{"formula": "GeSb2Se4", "sg": "I-4m2", "case": "under 0.5 GPa pressure", "xc": "DFT (r2SCAN)", "volume [Å³ per atom]": 25.9}